Computed values

* orthorhombic Na2FeC5N6H4O3 (space group Pnnm, orthorhombic), ε_biax = -1% in the (001) plane: GGA-PBEsol (remark: doubtful) hole effective mass (harmonic mean over directions) 5.354 m0